First-principles data

gaseous [La(SH)3]2; PBE0-D3(BJ); min. d(La-S) (central atom–ligand) 2.704 Å; d$_{max}$(La-S), center to ligand 2.927 Å; IAO atomic charge at the La centre 0.98 e; Bader partial charge on the La centre 1.96 e; spacing between the two central atoms 3.449 Å